Simulation summary

Fe7Co (space group Pmmm), neutral Fe vacancy (site 1 of 5), 32-atom cell by r2SCAN meta-GGA -> average outward breathing displacement of the defect's nearest neighbours -0.125 Å, displacement d_max of the most displaced host atom 0.130 Å
PdZrSc₂ (space group P4/mmm, #123), neutral palladium-on-zirconium antisite defect (Pd_Zr), 32-atom supercell by r2SCAN meta-GGA -> average outward breathing displacement of the defect's nearest neighbours -0.042 Å, displacement d_max of the most displaced host atom 0.154 Å
Au₂CaBa (space group Fm3̄m, #225), neutral calcium-on-gold antisite defect (Ca_Au), 32-atom supercell by r2SCAN meta-GGA -> average outward breathing displacement of the defect's nearest neighbours 0.204 Å, displacement d_max of the most displaced host atom 0.333 Å
Ni₂SrSi₂ (space group I4/mmm, #139), neutral nickel-site vacancy (V_Ni), 25-atom supercell by r2SCAN meta-GGA -> average outward breathing displacement of the defect's nearest neighbours -0.191 Å, displacement d_max of the most displaced host atom 0.257 Å
In2Ga3P4As (space group Cm), neutral In vacancy (next to 4 P), 30-atom cell by r2SCAN meta-GGA -> average outward breathing displacement of the defect's nearest neighbours -0.214 Å, displacement d_max of the most displaced host atom 0.290 Å
Nb₅HfC₃N₃ (space group P3m1, #156), neutral carbon-site vacancy (V_C) (site 3 of 3), 48-atom supercell by r2SCAN meta-GGA -> average outward breathing displacement of the defect's nearest neighbours 0.041 Å, displacement d_max of the most displaced host atom 0.092 Å
NiCrMg₆O₈ (space group P4/mmm, #123), neutral magnesium-site vacancy (V_Mg) (site 1 of 3), 32-atom supercell by r2SCAN meta-GGA -> average outward breathing displacement of the defect's nearest neighbours 0.122 Å, displacement d_max of the most displaced host atom 0.150 Å
Al₃Np (space group Pm3̄m, #221), neutral neptunium-on-aluminum antisite defect (Np_Al), 32-atom supercell by DFT (PBEsol) -> average outward breathing displacement of the defect's nearest neighbours -0.034 Å, displacement d_max of the most displaced host atom 0.366 Å
Zr4GaGeC2 (space group P-6m2), neutral C vacancy, 32-atom cell by r2SCAN meta-GGA -> average outward breathing displacement of the defect's nearest neighbours 0.063 Å, displacement d_max of the most displaced host atom 0.121 Å
ZrTi3CrC5 (space group R3m), neutral Zr-on-Cr antisite, 40-atom cell by r2SCAN meta-GGA -> average outward breathing displacement of the defect's nearest neighbours 0.116 Å, displacement d_max of the most displaced host atom 0.128 Å
AuInCr4S8 (space group F-43m), neutral S vacancy (next to 3 Cr and 1 In), 28-atom cell by r2SCAN meta-GGA -> average outward breathing displacement of the defect's nearest neighbours -0.126 Å, displacement d_max of the most displaced host atom 0.697 Å
Ga₄Se₃S (space group C2/m, #12), neutral selenium-on-gallium antisite defect (Se_Ga) (site 4 of 4), 32-atom supercell by r²SCAN+D3(BJ) -> average outward breathing displacement of the defect's nearest neighbours 0.228 Å, displacement d_max of the most displaced host atom 0.869 Å
CoSrGe₂ (space group R3̄m, #166), neutral strontium-site vacancy (V_Sr), 32-atom supercell by r2SCAN meta-GGA -> average outward breathing displacement of the defect's nearest neighbours -0.075 Å, displacement d_max of the most displaced host atom 0.088 Å
TiBaLi₂O₄ (space group I4̄2m, #121), neutral titanium-on-lithium antisite defect (Ti_Li), 32-atom supercell by DFT (PBEsol) -> average outward breathing displacement of the defect's nearest neighbours -0.103 Å, displacement d_max of the most displaced host atom 0.257 Å
MnScLi₂Se₄ (space group P2/m, #10), neutral scandium-site vacancy (V_Sc), 32-atom supercell by r2SCAN meta-GGA -> average outward breathing displacement of the defect's nearest neighbours 0.028 Å, displacement d_max of the most displaced host atom 0.187 Å
PtHfGe (space group Pnma, #62), neutral germanium-on-platinum antisite defect (Ge_Pt), 24-atom supercell by r2SCAN meta-GGA -> average outward breathing displacement of the defect's nearest neighbours 0.007 Å, displacement d_max of the most displaced host atom 0.358 Å
Ga₄N₂PAs (space group Pm, #6), neutral phosphorus-site vacancy (V_P), 32-atom supercell by r2SCAN meta-GGA -> average outward breathing displacement of the defect's nearest neighbours -0.139 Å, displacement d_max of the most displaced host atom 0.508 Å
Ru₃NbGe₂ (space group P4/mmm, #123), neutral germanium-site vacancy (V_Ge), 24-atom supercell by r2SCAN meta-GGA -> average outward breathing displacement of the defect's nearest neighbours 0.042 Å, displacement d_max of the most displaced host atom 0.143 Å
Mg3Cd3Zn2O8 (space group Amm2), neutral Mg-on-Cd antisite (site 1 of 2), 32-atom cell by DFT (PBEsol) -> average outward breathing displacement of the defect's nearest neighbours -0.111 Å, displacement d_max of the most displaced host atom 0.141 Å
Fe₃MoHf₂ (space group R3̄m, #166), neutral iron-on-hafnium antisite defect (Fe_Hf), 24-atom supercell by r2SCAN meta-GGA (remark: not the ground state) -> average outward breathing displacement of the defect's nearest neighbours -0.028 Å, displacement d_max of the most displaced host atom 0.096 Å
Co₂RuTa (space group I4/mmm, #139), neutral tantalum-site vacancy (V_Ta), 32-atom supercell by r2SCAN meta-GGA -> average outward breathing displacement of the defect's nearest neighbours -0.090 Å, displacement d_max of the most displaced host atom 0.138 Å
Hf2TaMoSi2 (space group Pmc21), neutral Mo-on-Hf antisite (9-fold site), 24-atom cell by r2SCAN meta-GGA -> average outward breathing displacement of the defect's nearest neighbours -0.036 Å, displacement d_max of the most displaced host atom 0.068 Å
In₄Pd₄Mg₅ (space group P1̄, #2), neutral magnesium-on-indium antisite defect (Mg_In), 26-atom supercell by r2SCAN meta-GGA -> average outward breathing displacement of the defect's nearest neighbours -0.029 Å, displacement d_max of the most displaced host atom 0.070 Å
Cs2NaWF6 (space group Fm-3m), neutral Cs vacancy, 30-atom cell by r2SCAN meta-GGA -> average outward breathing displacement of the defect's nearest neighbours 0.042 Å, displacement d_max of the most displaced host atom 0.133 Å
AlV₈Nb₃ (space group P3m1, #156), neutral aluminum-on-niobium antisite defect (Al_Nb) (next to 4 Nb and 12 V), 36-atom supercell by r2SCAN meta-GGA -> average outward breathing displacement of the defect's nearest neighbours -0.009 Å, displacement d_max of the most displaced host atom 0.073 Å
Cd8SSeTe6 (space group Cm), neutral Cd vacancy (site 2 of 8), 32-atom cell by r2SCAN meta-GGA -> average outward breathing displacement of the defect's nearest neighbours -0.037 Å, displacement d_max of the most displaced host atom 0.353 Å
Fe5Co2Ni (space group Pm), neutral Ni vacancy, 32-atom cell by r2SCAN meta-GGA -> average outward breathing displacement of the defect's nearest neighbours -0.077 Å, displacement d_max of the most displaced host atom 0.116 Å
Cu₄AuSi (space group C2/m, #12), neutral silicon-site vacancy (V_Si), 24-atom supercell by r2SCAN meta-GGA -> average outward breathing displacement of the defect's nearest neighbours -0.040 Å, displacement d_max of the most displaced host atom 0.156 Å
AuSc₄SeS₂ (space group P2/m, #10), neutral selenium-site vacancy (V_Se), 32-atom supercell by r2SCAN meta-GGA -> average outward breathing displacement of the defect's nearest neighbours -0.036 Å, displacement d_max of the most displaced host atom 0.214 Å
NaLiBe2P2 (space group P-3m1), neutral Na-on-Li antisite, 54-atom cell by r2SCAN meta-GGA -> average outward breathing displacement of the defect's nearest neighbours 0.061 Å, displacement d_max of the most displaced host atom 0.084 Å
InGa3TeSe3 (space group P1), neutral Ga vacancy (site 5 of 6), 32-atom cell by r²SCAN+D3(BJ) -> average outward breathing displacement of the defect's nearest neighbours -0.251 Å, displacement d_max of the most displaced host atom 1.166 Å
Ta₄B₃Sn (space group P6₃/mmc, #194), neutral tantalum-site vacancy (V_Ta) (3-fold site), 48-atom supercell by r2SCAN meta-GGA -> average outward breathing displacement of the defect's nearest neighbours -0.033 Å, displacement d_max of the most displaced host atom 0.044 Å